| Crystal | Case | Functional | Remark | Result |
|---|---|---|---|---|
| thermal atomic layer deposition of MoSi$_2$ on the Si-terminated (10$\bar{1}$1) surface of hexagonal MoSi$_2$ using MoOCl$_4$ followed by SiH$_3$Cl | doses: 10 Pa for 2 s then 100 Pa for 10 s, with 5 s purges | a mean-field microkinetic model on rev-vdW-DF2 (worse than guessing on published processes) | this model missed its lab check; some by-products' volatility is assumed; whether it grows is reversed if a metal atom can join or leave the film with one halogen; saturation is unsure, as dense layers rebuild the surface; no growth of MoSi2; that may be false, as this functional puts deposition too far uphill; the amount may depend on the film's assumed reach | net Mo growth per cycle at 300 °C -0.020 atoms/nm²; net Si growth per cycle at 300 °C -0.040 atoms/nm² |
| thermal ALD of Mo on an Mo(110) substrate with sequential MoCp2Cl2 and NH$_3$ exposures, MoCp2Cl2 first | doses: 10 Pa for 2 s then 100 Pa for 10 s, with 5 s purges | a mean-field microkinetic model on RPBE//rev-vdW-DF2 (worse than guessing on published processes) | this model missed its lab check; the precursor already loosens a ligand as it lands; the model has no sink for the precursor's carbon, so any that stays limits growth; no growth of Mo, with solid C favoured; that may be false, as this functional puts deposition too far uphill | net Mo growth per cycle at 100 °C 0.00 atoms/nm²; net Mo growth per cycle at 200 °C 0.00 atoms/nm²; net Mo growth per cycle at 300 °C 0.00 atoms/nm²; net Mo growth per cycle at 400 °C 0.00 atoms/nm² |